We ran PET-MAD-S 1.6 (machine-learned potential) on orthorhombic Ag6 Au2 Bi1 (Immm) and found that its V/N is 19 A^3/atom.